Relaxed structures from a DFT study of As on Ga's site next to B on Ga's site in GaAs (F-43m)

They can include metastable forms, forms that only their symmetry keeps from distorting, and reference structures, such as a clean host or a free molecule. Many lattices were held, and may come from another functional. Learned potentials proposed many of the starting structures, and made any amorphous part.

A supercell with the defect (33 As, 1 B and 30 Ga atoms, charge +2), relaxed in r2SCAN:
64
Lattice="0 0 -11.3358 11.3362 0 0 0 -11.3362 0" pbc="T T T"
Ga 8.494 -8.494 -11.329
Ga 5.674 -5.673 -11.32
Ga 2.856 -2.856 -11.324
Ga 0.003 -0.003 -11.322
As 1.437 -9.947 -9.905
As 7.086 -9.917 -9.919
As 4.241 -7.056 -9.891
As 9.917 -7.085 -9.919
As 1.427 -4.26 -9.917
As 7.056 -4.24 -9.891
As 4.258 -1.427 -9.915
As 9.949 -1.436 -9.903
Ga 0.055 -8.483 -8.528
Ga 5.666 -8.492 -8.514
Ga 8.492 -5.664 -8.514
Ga 0.012 -2.877 -8.477
Ga 8.484 -0.055 -8.527
Ga 2.875 -0.01 -8.477
Ga 2.828 -5.616 -8.448
Ga 5.617 -2.827 -8.448
As 4.27 -9.919 -7.086
As 9.922 -9.921 -7.101
As 1.42 -7.075 -7.078
As 7.056 -7.055 -7.096
As 9.919 -4.27 -7.086
As 7.076 -1.42 -7.077
As 4.079 -4.079 -6.935
As 1.622 -1.622 -6.947
Ga 2.854 -8.491 -5.713
Ga 0.061 -5.608 -5.674
Ga 8.491 -2.855 -5.711
Ga 5.608 -0.06 -5.674
As 0.048 -0.049 -5.668
Ga 8.468 -8.466 -5.615
Ga 5.619 -5.619 -5.65
B 2.859 -2.858 -5.594
As 1.588 -4.115 -4.392
As 4.115 -1.588 -4.392
As 7.042 -9.947 -4.262
As 9.947 -7.041 -4.261
As 1.433 -9.928 -4.226
As 4.249 -7.104 -4.245
As 7.103 -4.25 -4.244
As 9.927 -1.435 -4.224
Ga 2.857 -5.632 -2.871
Ga 5.632 -2.857 -2.871
Ga 0.122 -2.85 -2.857
Ga 2.849 -0.122 -2.857
Ga 8.48 -11.279 -2.816
Ga 5.669 -8.508 -2.825
Ga 11.28 -8.481 -2.816
Ga 8.508 -5.668 -2.824
As 4.234 -9.946 -1.453
As 1.431 -7.077 -1.458
As 9.946 -4.234 -1.452
As 7.076 -1.431 -1.457
As 9.919 -9.918 -1.391
As 7.085 -7.085 -1.413
As 4.266 -4.266 -1.409
As 1.43 -1.43 -1.378
Ga 2.844 -8.495 -0.005
Ga 0.012 -5.672 -0.018
Ga 8.496 -2.842 -0.004
Ga 5.671 -0.012 -0.017

A supercell with the defect (33 As, 1 B and 30 Ga atoms, charge +2), relaxed in HSE06:
64
Lattice="0 0 -11.3358 11.3362 0 0 0 -11.3362 0" pbc="T T T"
Ga 8.495 -8.495 -11.33
Ga 5.672 -5.672 -11.322
Ga 2.856 -2.856 -11.324
Ga 0.003 -0.003 -11.324
As 1.436 -9.949 -9.904
As 7.087 -9.917 -9.917
As 4.24 -7.055 -9.891
As 9.916 -7.087 -9.917
As 1.426 -4.258 -9.915
As 7.055 -4.239 -9.891
As 4.257 -1.427 -9.913
As 9.949 -1.436 -9.903
Ga 0.055 -8.486 -8.526
Ga 5.667 -8.491 -8.514
Ga 8.491 -5.666 -8.514
Ga 0.011 -2.876 -8.474
Ga 8.487 -0.054 -8.525
Ga 2.876 -0.009 -8.474
Ga 2.829 -5.615 -8.445
Ga 5.616 -2.828 -8.445
As 4.271 -9.919 -7.086
As 9.934 -9.933 -7.09
As 1.419 -7.076 -7.078
As 7.056 -7.056 -7.093
As 9.919 -4.271 -7.086
As 7.077 -1.419 -7.077
As 4.071 -4.071 -6.928
As 1.621 -1.621 -6.937
Ga 2.854 -8.493 -5.712
Ga 0.06 -5.61 -5.673
Ga 5.617 -5.617 -5.652
Ga 8.493 -2.854 -5.711
As 0.056 -0.056 -5.666
Ga 5.61 -0.06 -5.673
Ga 8.47 -8.469 -5.615
B 2.856 -2.855 -5.594
As 1.59 -4.11 -4.401
As 4.11 -1.589 -4.4
As 7.042 -9.946 -4.261
As 9.947 -7.041 -4.26
As 1.429 -9.935 -4.231
As 4.247 -7.103 -4.247
As 7.102 -4.247 -4.247
As 9.935 -1.43 -4.231
Ga 2.855 -5.629 -2.876
Ga 0.126 -2.851 -2.859
Ga 5.629 -2.855 -2.876
Ga 2.851 -0.125 -2.859
Ga 8.482 -11.281 -2.817
Ga 5.668 -8.507 -2.825
Ga 11.281 -8.482 -2.816
Ga 8.506 -5.667 -2.825
As 4.233 -9.946 -1.454
As 1.431 -7.075 -1.459
As 9.946 -4.232 -1.454
As 7.075 -1.431 -1.459
As 9.919 -9.919 -1.393
As 7.085 -7.085 -1.413
As 4.263 -4.264 -1.413
As 1.43 -1.43 -1.379
Ga 2.842 -8.496 -0.004
Ga 0.009 -5.671 -0.016
Ga 8.497 -2.841 -0.004
Ga 5.671 -0.01 -0.015

A supercell with the defect (33 As, 1 B and 30 Ga atoms, charge +2), relaxed in PBEsol:
64
Lattice="0 0 -11.3358 11.3362 0 0 0 -11.3362 0" pbc="T T T"
Ga 8.495 -8.495 -11.33
Ga 5.674 -5.673 -11.32
Ga 2.86 -2.859 -11.321
Ga 0.003 -0.003 -11.323
As 1.437 -9.951 -9.903
As 7.085 -9.916 -9.92
As 4.239 -7.055 -9.892
As 9.915 -7.084 -9.92
As 1.427 -4.261 -9.916
As 7.054 -4.237 -9.891
As 4.26 -1.427 -9.915
As 9.951 -1.438 -9.902
Ga 0.054 -8.485 -8.528
Ga 5.664 -8.493 -8.515
Ga 8.492 -5.663 -8.515
Ga 0.019 -2.875 -8.47
Ga 8.487 -0.053 -8.527
Ga 2.874 -0.017 -8.47
Ga 2.827 -5.618 -8.446
Ga 5.618 -2.825 -8.444
As 4.271 -9.919 -7.086
As 9.917 -9.916 -7.104
As 1.419 -7.077 -7.076
As 7.051 -7.051 -7.1
As 9.919 -4.271 -7.086
As 7.079 -1.418 -7.075
As 4.07 -4.07 -6.934
As 1.634 -1.634 -6.94
Ga 2.852 -8.495 -5.71
Ga 0.061 -5.607 -5.673
Ga 5.617 -5.617 -5.652
Ga 8.496 -2.852 -5.707
Ga 5.608 -0.061 -5.673
As 0.049 -0.049 -5.668
Ga 8.466 -8.465 -5.617
B 2.861 -2.86 -5.593
As 1.592 -4.113 -4.399
As 4.113 -1.592 -4.4
As 7.04 -9.946 -4.262
As 9.946 -7.039 -4.262
As 1.438 -9.926 -4.219
As 4.247 -7.103 -4.246
As 7.102 -4.249 -4.246
As 9.926 -1.438 -4.217
Ga 2.854 -5.631 -2.873
Ga 5.631 -2.855 -2.873
Ga 0.129 -2.85 -2.859
Ga 2.85 -0.128 -2.86
Ga 8.482 -11.28 -2.818
Ga 5.669 -8.507 -2.825
Ga 11.28 -8.482 -2.818
Ga 8.507 -5.669 -2.825
As 4.231 -9.945 -1.456
As 1.43 -7.076 -1.459
As 9.945 -4.232 -1.456
As 7.075 -1.431 -1.46
As 9.919 -9.919 -1.391
As 7.085 -7.085 -1.413
As 4.266 -4.266 -1.411
As 1.433 -1.432 -1.373
Ga 2.84 -8.497 -0.004
Ga 0.01 -5.671 -0.019
Ga 8.497 -2.84 -0.003
Ga 5.67 -0.01 -0.018

A supercell with the defect (33 As, 1 B and 30 Ga atoms, charge +2), relaxed in RPBE:
64
Lattice="0 0 -11.3358 11.3362 0 0 0 -11.3362 0" pbc="T T T"
Ga 8.495 -8.495 -11.33
Ga 5.675 -5.674 -11.318
Ga 2.86 -2.86 -11.321
Ga 0.002 -0.002 -11.322
As 1.438 -9.952 -9.902
As 7.086 -9.917 -9.919
As 4.237 -7.055 -9.889
As 9.916 -7.085 -9.919
As 1.427 -4.262 -9.916
As 7.054 -4.236 -9.889
As 4.261 -1.426 -9.914
As 9.953 -1.439 -9.901
Ga 0.054 -8.485 -8.528
Ga 5.665 -8.493 -8.516
Ga 8.493 -5.664 -8.515
Ga 0.02 -2.873 -8.469
Ga 8.487 -0.053 -8.527
Ga 2.872 -0.017 -8.469
Ga 2.83 -5.616 -8.441
Ga 5.616 -2.829 -8.441
As 4.271 -9.92 -7.085
As 9.92 -9.919 -7.101
As 1.417 -7.077 -7.074
As 7.051 -7.051 -7.098
As 9.92 -4.271 -7.085
As 7.079 -1.417 -7.074
As 4.065 -4.065 -6.927
As 1.632 -1.632 -6.938
Ga 2.85 -8.496 -5.709
Ga 0.063 -5.605 -5.67
Ga 5.613 -5.613 -5.655
Ga 8.497 -2.85 -5.708
As 0.05 -0.051 -5.672
Ga 5.605 -0.063 -5.671
Ga 8.465 -8.465 -5.618
B 2.855 -2.854 -5.594
As 1.596 -4.11 -4.402
As 4.11 -1.596 -4.402
As 7.039 -9.948 -4.266
As 9.948 -7.039 -4.265
As 1.436 -9.93 -4.221
As 4.247 -7.103 -4.247
As 7.103 -4.248 -4.247
As 9.93 -1.436 -4.219
Ga 2.853 -5.629 -2.875
Ga 0.13 -2.852 -2.86
Ga 5.629 -2.853 -2.875
Ga 2.852 -0.13 -2.86
Ga 8.483 -11.279 -2.82
Ga 5.669 -8.507 -2.826
Ga 11.279 -8.484 -2.821
Ga 8.508 -5.668 -2.825
As 4.23 -9.946 -1.456
As 1.43 -7.076 -1.462
As 9.946 -4.23 -1.456
As 7.076 -1.431 -1.461
As 9.919 -9.919 -1.391
As 7.085 -7.085 -1.414
As 4.267 -4.267 -1.41
As 1.432 -1.432 -1.372
Ga 2.84 -8.496 -0.004
Ga 0.01 -5.671 -0.02
Ga 8.496 -2.839 -0.004
Ga 5.671 -0.01 -0.019
